{"compound": "Ag2NiGeS4", "space_group": "I-4, #82", "method": "PET-OMat-S (machine-learned potential)", "lowest optical phonon frequency at Γ (imaginary shown as negative) [1/cm]": 41.74}